We ran r²SCAN+rVV10 on FrSeO2Cl in P21/m and found that its electric field gradient (EFG) Vzz at francium nuclei is -8.81 ×10²¹ V/m², its asymmetry parameter η of the Fr EFG tensor is 0.58, its electric field gradient (EFG) Vzz at selenium nuclei is -33.2 ×10²¹ V/m², its asymmetry parameter η of the Se EFG tensor is 0.65, its electric field gradient (EFG) Vzz at chlorine nuclei is 14.0 ×10²¹ V/m² and its asymmetry parameter η of the Cl EFG tensor is 0.07.